DFT results

Calculations on Mg at the B position paired with a missing N atom in c-boron nitride (charge +1, spin 1/2, about C3v symmetry, nucleus: B with 4 N at 1.55 to 1.57 Å, 2.58 Å from the atom with the most spin, mean of 3 alike) with PBEsol on HSE06 geometries (remark: the sign means little, as η is near 1) yield a ¹¹B quadrupolar coupling constant C_Q of -0.32 MHz.